DFT results

formula	space group	system	theory	remark	result
hexagonal Co3 Fe1 Ni3	P6<sub>3</sub>/m, #176	-2.4% biaxial strain in the (0001) plane	DFT-r2SCAN	-	N(E) within ~0.4 eV of E<sub>F</sub> 0.634 states/eV per atom; spin polarization near the Fermi level -58.24 %; highest spin magnetic moment among all atomic sites 2.940 μ_B; ΔE vs. the undeformed cell 19.78 meV per atom; mean in-plane stress (negative in compression) -13.05 GPa
orthorhombic Hf2 Ni4 Si4 Zr1	Immm, #71	-	optB88-vdW	-	N(E) within ~0.4 eV of E<sub>F</sub> 0.376 states/eV per atom
LaAlBi2	P6/mmm	-	DFT-r2SCAN	doubtful	N(E) within ~0.4 eV of E<sub>F</sub> 0.244 states/eV per atom
monoclinic C5 Nb1 Zr5	C2/m, #12	-0.75% uniaxial strain along [001]	optB88-vdW	-	N(E) within ~0.4 eV of E<sub>F</sub> 0.344 states/eV per atom
SrPb3	R-3m	-	DFT (LDA)	-	N(E) within ~0.4 eV of E<sub>F</sub> 0.521 states/eV per atom
Ti9Hg3CN2	P-3m1	-	DFT-r2SCAN	-	N(E) within ~0.4 eV of E<sub>F</sub> 0.800 states/eV per atom
Ga2BNAs2	P3m1	-	DFT-PBEsol	-	N(E) within ~0.4 eV of E<sub>F</sub> 0.124 states/eV per atom
monoclinic C6 Ti5 V1	C2/m, #12	-	BEEF-vdW	-	N(E) within ~0.4 eV of E<sub>F</sub> 0.268 states/eV per atom